Task: estimate the HSE06 result for Nb$_2$MoO$_8$ (space group P1, #1).
Answer: calculated band gap 3.3 eV

Q: What does HSE06+D3 give for MoCl$_6$ (space group P$\bar{3}$1m, #162) (P = 1.5 GPa)?
A: The calculated band gap is 1.8 eV.